First-principles data

Q: What does PET-OMat-S (machine-learned potential) give for Ti2VC (space group P63/mmc, hexagonal)?
A: The C44 is 33.50 GPa, the Voigt-Reuss-Hill Poisson ratio ν_VRH is 0.311, the longitudinal sound velocity v_l (polycrystalline) is 6.712 km s⁻¹, the isotropic aggregate V_S is 3.514 km s⁻¹ and the Debye temperature (elastic) is 492.8 K.

Task: estimate the MACE-MPA-0 (machine-learned potential) result for Sc5IrNi4 (space group P4/mmm, tetragonal).
Answer: C44 43.83 GPa, Voigt-Reuss-Hill Poisson ratio ν_VRH 0.319, longitudinal sound velocity v_l (polycrystalline) 5.225 km s⁻¹, isotropic aggregate V_S 2.696 km s⁻¹ and Debye temperature (elastic) 355.2 K

Task: estimate the SevenNet-l3i5 (machine-learned potential) result for Sc6PdSi2 (space group P-62m).
Answer: C44 39.58 GPa, Voigt-Reuss-Hill Poisson ratio ν_VRH 0.370, longitudinal sound velocity v_l (polycrystalline) 5.647 km s⁻¹, isotropic aggregate V_S 2.567 km s⁻¹ and Debye temperature (elastic) 314.0 K

Q: What does SevenNet-0 (machine-learned potential) give for TiCo6Sn6 (space group P6/mmm, hexagonal)?
A: The C44 is 35.99 GPa, the Voigt-Reuss-Hill Poisson ratio ν_VRH is 0.363, the longitudinal sound velocity v_l (polycrystalline) is 4.730 km s⁻¹, the isotropic aggregate V_S is 2.196 km s⁻¹ and the Debye temperature (elastic) is 291.8 K.

Task: estimate the PET-OMAD-S (machine-learned potential) result for YSc3C2S2 (space group P3m1).
Answer: C44 92.63 GPa and Voigt-Reuss-Hill Poisson ratio ν_VRH 0.206

Task: estimate the MACE-MPA-0 (machine-learned potential) result for Pt3Ni5 (space group R3m).
Answer: C44 65.96 GPa, Voigt-Reuss-Hill Poisson ratio ν_VRH 0.337, longitudinal sound velocity v_l (polycrystalline) 4.851 km s⁻¹, isotropic aggregate V_S 2.408 km s⁻¹ and Debye temperature (elastic) 341.6 K

Q: What does MACE-MPA-0 (machine-learned potential) give for Sr2La3ScSn2O12 (space group R3, rhombohedral)?
A: The C44 is 52.80 GPa, the maximum zone-centre phonon frequency ω_max of the modelled cell is 639.3 cm⁻¹, the mixing enthalpy with respect to R3 SrLa2SnO6 and R3 SrSc2SnO6 is -14.55 meV/atom, the Voigt-Reuss-Hill Poisson ratio ν_VRH is 0.297, the longitudinal sound velocity v_l (polycrystalline) is 5.576 km s⁻¹ and the isotropic aggregate V_S is 2.996 km s⁻¹.

Task: estimate the DFT (PBEsol) result for NH4At (space group P-43m).
Answer: C44 7.58 GPa, Voigt-Reuss-Hill Poisson ratio ν_VRH 0.272, longitudinal sound velocity v_l (polycrystalline) 2.494 km s⁻¹, isotropic aggregate V_S 1.397 km s⁻¹ and Debye temperature (elastic) 193.2 K

Q: What does SevenNet-l3i5 (machine-learned potential) give for La3ZnAl3Si2 (space group P-62m, hexagonal)?
A: The C44 is 37.29 GPa, the Voigt-Reuss-Hill Poisson ratio ν_VRH is 0.356, the longitudinal sound velocity v_l (polycrystalline) is 4.296 km s⁻¹, the isotropic aggregate V_S is 2.032 km s⁻¹ and the Debye temperature (elastic) is 241.4 K.

Task: estimate the PET-OMat-S (machine-learned potential) result for TiCuGa (space group P-62m, hexagonal).
Answer: C44 87.78 GPa, maximum zone-centre phonon frequency ω_max of the modelled cell 257.1 cm⁻¹, Voigt-Reuss-Hill Poisson ratio ν_VRH 0.292, longitudinal sound velocity v_l (polycrystalline) 5.452 km s⁻¹, isotropic aggregate V_S 2.953 km s⁻¹ and Debye temperature (elastic) 399.9 K

Q: What does PET-OMat-S (machine-learned potential) give for Ti5Sb3 (space group I4/mcm, tetragonal)?
A: The C44 is 30.69 GPa, the Voigt-Reuss-Hill Poisson ratio ν_VRH is 0.312, the longitudinal sound velocity v_l (polycrystalline) is 5.171 km s⁻¹, the isotropic aggregate V_S is 2.702 km s⁻¹ and the Debye temperature (elastic) is 338.2 K.

Q: What does PET-OMat-S (machine-learned potential) give for Y3Sb2Te (space group P-3m1, trigonal)?
A: The C44 is 47.28 GPa, the Voigt-Reuss-Hill Poisson ratio ν_VRH is 0.275, the longitudinal sound velocity v_l (polycrystalline) is 4.158 km s⁻¹, the isotropic aggregate V_S is 2.318 km s⁻¹ and the Debye temperature (elastic) is 247.9 K.

Task: estimate the PET-OMAD-S (machine-learned potential) result for NbRhPtPd (space group I-4m2, tetragonal).
Answer: C44 135.9 GPa and Voigt-Reuss-Hill Poisson ratio ν_VRH 0.309

Task: estimate the MACE-MPA-0 (machine-learned potential) result for Fe4IrAl5 (space group P4/mmm).
Answer: C44 132.6 GPa, Voigt-Reuss-Hill Poisson ratio ν_VRH 0.231, longitudinal sound velocity v_l (polycrystalline) 6.167 km s⁻¹, isotropic aggregate V_S 3.646 km s⁻¹ and Debye temperature (elastic) 523.4 K

Q: What does PET-OMat-S (machine-learned potential) give for PtAg3Zn4 (space group P4/mmm, tetragonal) (remark: doubtful: it relaxed to a cell whose proportions differ from the given one's by over 8%)?
A: The C44 is 42.53 GPa, the Voigt-Reuss-Hill Poisson ratio ν_VRH is 0.367, the longitudinal sound velocity v_l (polycrystalline) is 3.665 km s⁻¹, the isotropic aggregate V_S is 1.678 km s⁻¹ and the Debye temperature (elastic) is 224.2 K.

Q: What does DFT (PBEsol) give for In2Ga2AlSb5 (space group I-4m2)?
A: The C44 is 32.09 GPa, the Voigt-Reuss-Hill Poisson ratio ν_VRH is 0.274, the calculated Vickers hardness (empirical relation) is 3.811 GPa, the longitudinal sound velocity v_l (polycrystalline) is 3.883 km s⁻¹, the isotropic aggregate V_S is 2.166 km s⁻¹ and the Debye temperature (elastic) is 228.5 K.

Q: What does MACE-MPA-0 (machine-learned potential) give for Pt6Al8Si (space group R-3, rhombohedral)?
A: The C44 is 78.53 GPa, the Voigt-Reuss-Hill Poisson ratio ν_VRH is 0.316, the longitudinal sound velocity v_l (polycrystalline) is 5.094 km s⁻¹, the isotropic aggregate V_S is 2.642 km s⁻¹ and the Debye temperature (elastic) is 349.4 K.

Task: estimate the MACE-MPA-0 (machine-learned potential) result for ScRuCoP2 (space group I-4m2).
Answer: C44 49.82 GPa, Voigt-Reuss-Hill Poisson ratio ν_VRH 0.325, longitudinal sound velocity v_l (polycrystalline) 6.276 km s⁻¹, isotropic aggregate V_S 3.197 km s⁻¹ and Debye temperature (elastic) 445.8 K

Q: What does PET-MAD-S 1.6 (machine-learned potential) give for ZrInAl2 (space group I-4m2, tetragonal)?
A: The C44 is 77.46 GPa, the Voigt-Reuss-Hill Poisson ratio ν_VRH is 0.188, the longitudinal sound velocity v_l (polycrystalline) is 5.760 km s⁻¹, the isotropic aggregate V_S is 3.571 km s⁻¹ and the Debye temperature (elastic) is 440.6 K.

Task: estimate the MACE-MPA-0 (machine-learned potential) result for PbRu2O6 (space group P-31m).
Answer: C44 23.78 GPa, Voigt-Reuss-Hill Poisson ratio ν_VRH 0.305, longitudinal sound velocity v_l (polycrystalline) 4.068 km s⁻¹, isotropic aggregate V_S 2.156 km s⁻¹ and Debye temperature (elastic) 295.8 K

Q: What does PET-MAD-S 1.6 (machine-learned potential) give for Mg6InAl (space group P4/mmm)?
A: The C44 is 28.59 GPa and the Voigt-Reuss-Hill Poisson ratio ν_VRH is 0.259.

Task: estimate the PET-OMat-S (machine-learned potential) result for Ta2RuCoSi2 (space group R-3m, rhombohedral).
Answer: C44 100.1 GPa and Voigt-Reuss-Hill Poisson ratio ν_VRH 0.337

Task: estimate the PET-OMat-S (machine-learned potential) result for TiTa2Mo3 (space group P4/mmm).
Answer: C44 12.29 GPa, Voigt-Reuss-Hill Poisson ratio ν_VRH 0.430, longitudinal sound velocity v_l (polycrystalline) 4.501 km s⁻¹, isotropic aggregate V_S 1.579 km s⁻¹ and Debye temperature (elastic) 209.8 K

Task: estimate the SevenNet-l3i5 (machine-learned potential) result for Ti3Mo3Ge2Si (space group P-62m, hexagonal).
Answer: C44 69.19 GPa, Voigt-Reuss-Hill Poisson ratio ν_VRH 0.359, longitudinal sound velocity v_l (polycrystalline) 6.222 km s⁻¹, isotropic aggregate V_S 2.918 km s⁻¹ and Debye temperature (elastic) 392.3 K